Calculated properties

aqueous Ga-As scission with H2SO4 as the etching species (Ga(OH)2(H2O)-AsH2 cluster for GaAs), explicit solvation by 3 extra waters, 1 molar etchant in preassociated form, bond from metal to entering group formed first by ωB97M-V/C-PCM//B3LYP-D4 (remark: this method missed its lab check; includes the metal's uptake of water; the metal may hold too few waters) → Gibbs free energy of the product complex relative to the separated reactants at 25 °C -64.3 kJ mol⁻¹
cleavage of the Si–N bond of the silicon nitride cluster model SiF3-N(SiH3)2 by H3PO4 in aqueous solution, no additional explicit waters, 1 M etchant, associative pathway by r2SCAN-D4/SMD//B3LYP-D4 (remark: this method missed its lab check) → Gibbs free energy of the product complex relative to the separated reactants at 25 °C -2.9 kJ mol⁻¹
aqueous Hf-O scission with H2O2 as the etching species (no O-O cleavage, Hf(OH)3-OHf(OH)3 cluster for HfO2), explicit solvation by 3 further H2O, 1 mol dm⁻³ etchant, mechanism in which the metal first coordinates the new ligand by r2SCAN-D4/SMD//B3LYP-D4 (remark: this method missed its lab check; includes the metal's uptake of water; the metal may hold too few waters; forms with a further bridge, which can be much lower, were left out) → Gibbs free energy of the product complex relative to the separated reactants at 25 °C -92.7 kJ mol⁻¹
HF2⁻-mediated Si–Ge bond scission in the SiGe model cluster Si(GeH3)(OH)2-GeH3 in water, explicit solvation by 6 further H2O, 1 mol dm⁻³ etchant, by an associative mechanism by PBE0-D3(BJ)/SMD//B3LYP-D4 (remark: this method missed its lab check) → Gibbs free energy of the product complex relative to the separated reactants at 25 °C -69.8 kJ mol⁻¹
the aqueous cleavage of the Si-N bond of Si(OH)3-NHSi(OH)3 (a cluster model of silicon nitride) by F⁻ with NH4⁺, 3 further explicit waters, etchant at 1 mol/L, its parts already together, associative path by r2SCAN-D4/SMD//B3LYP-D4 (remark: this method missed its lab check) → Gibbs free energy of the product complex relative to the separated reactants at 25 °C -35.0 kJ mol⁻¹
Si etch reaction in which OH⁻(aq) accompanied by N(CH3)4⁺(aq) cleaves the Si-Si bond of the model cluster Si(SiH3)3-SiH3, with 3 extra water molecules treated explicitly, 1 mol L⁻¹ preassembled etchant, via an associative pathway by LC-ωPBE-D3(BJ)/SMD//B3LYP-D4 (remark: this method missed its lab check) → Gibbs free energy of the product complex relative to the separated reactants at 25 °C -37.2 kJ mol⁻¹
aqueous Ta-O scission with H3PO4 as the etching species (TaO(OH)2-OTaO(OH)2 cluster for Ta2O5), explicit solvation by 6 further H2O, 1 mol dm⁻³ etchant, mechanism in which the metal first coordinates the new ligand by ωB97M-V/SMD//B3LYP-D4 (remark: this method missed its lab check; includes the metal's uptake of water; the metal may hold too few waters; forms with a further bridge, which can be much lower, were left out) → Gibbs free energy of the product complex relative to the separated reactants at 25 °C -106.6 kJ mol⁻¹
acid hydrolysis of the Si–O bond in SiF3-OHf(OH)3 (hafnium silicate cluster model) with H3O⁺ in aqueous solution, explicit solvation by 3 further H2O, 1 mol dm⁻³ etchant, by an associative mechanism by ωB97M-V/SMD//B3LYP-D4 (remark: this method missed its lab check; includes the metal's uptake of water; the metal may hold too few waters; forms with a further bridge, which can be much lower, were left out) → Gibbs free energy of the product complex relative to the separated reactants at 25 °C -41.1 kJ mol⁻¹
aqueous reaction Si(NH2)(OH)2-N(SiH3)2 + H3PO4 + H3O⁺ (Si–N cleavage, silicon nitride cluster model), with 3 extra water molecules treated explicitly, 1 mol L⁻¹ preassembled etchant, via an associative pathway by PBE0-D3(BJ)/SMD//B3LYP-D4 (remark: this method missed its lab check) → Gibbs free energy of the product complex relative to the separated reactants at 25 °C -34.6 kJ mol⁻¹
the aqueous cleavage of the Y-O bond of YF2(H2O)-OY(OH)2(H2O) (a cluster model of Y2O3) by HF2⁻, 3 further explicit waters, etchant at 1 mol/L, a path on which the metal first binds the new group by r2SCAN-D4/SMD//B3LYP-D4 (remark: this method missed its lab check; includes the metal's uptake of water; the metal may hold too few waters; forms with a further bridge, which can be much lower, were left out) → Gibbs free energy of the product complex relative to the separated reactants at 25 °C -115.4 kJ mol⁻¹
HF2⁻-mediated Si–Ge bond scission in the SiGe model cluster Si(OH)3-Ge(GeH3)3 in water, explicit solvation by 3 further H2O, 1 mol dm⁻³ etchant, by an associative mechanism by PBE0-D3(BJ)/SMD//B3LYP-D4 (remark: this method missed its lab check) → Gibbs free energy of the product complex relative to the separated reactants at 25 °C -68.3 kJ mol⁻¹
Al(OH)2(H2O)–NHAl(OH)2(H2O) + H3O⁺(aq) (Al–N acid hydrolysis, AlN cluster model), 3 extra explicit H2O, [etchant] = 1 M, hydrolysis pathway by LC-ωPBE-D3(BJ)/SMD//B3LYP-D4 (remark: this method missed its lab check; includes the metal's uptake of water; the metal may hold too few waters; forms with a further bridge, which can be much lower, were left out) → Gibbs free energy of the product complex relative to the separated reactants at 25 °C -85.8 kJ mol⁻¹
HF/H3PO4-induced Si–O scission in Si(OH)2F-OSiH3 (a cluster mimicking SiO2) in aqueous medium, with 3 extra water molecules treated explicitly, 1 mol L⁻¹ preassembled etchant, via an associative pathway by ωB97M-V/SMD//B3LYP-D4 (remark: this method missed its lab check) → Gibbs free energy of the product complex relative to the separated reactants at 25 °C 19.3 kJ mol⁻¹
reaction Si(SiH3)2(OH)-SiH3 + OH⁻ (Si-Si cleavage, aqueous, Si cluster model), explicit solvation by 6 further H2O, 1 mol dm⁻³ etchant, by an associative mechanism by ωB97M-V/C-PCM//B3LYP-D4 (remark: this method missed its lab check) → Gibbs free energy of the product complex relative to the separated reactants at 25 °C -97.6 kJ mol⁻¹
the aqueous cleavage of the Si-N bond of SiCl(OH)2-NHSiH3 (a cluster model of nitride with leftover Cl) by HF2⁻ with NH4⁺, 3 further explicit waters, etchant at 1 mol/L, its parts already together, associative path by LC-ωPBE-D3(BJ)/SMD//B3LYP-D4 (remark: this method missed its lab check) → Gibbs free energy of the product complex relative to the separated reactants at 25 °C -33.6 kJ mol⁻¹